Formula  Symmetry  System  experiment  Method  Remark  Result
Ti4CrN5  R-3m, No. 166  oxygen at the nitrogen position (site 3 of 3), 6.67% O  -  MVS  -  density of states within about 0.4 eV of the Fermi level 0.387 states/eV per atom; spin polarisation near the Fermi level -3.93 %; net spin moment of the cell 7.134 μB; largest spin moment on one atom 2.691 μB
Sn7GeO8  P4mm  -  -  r²SCAN+rVV10  -  lattice constant a 5.330 Å; lattice constant c 9.438 Å
L12 NbRu3  -  arsenic at the niobium position, 1 in 8  -  r2SCAN  doubtful  substitution energy 1.7 eV
LiNbO3-type ZnSnO3  R3c  -  band gap = 3.4 eV  HSE06  -  theoretical band gap 3.2 eV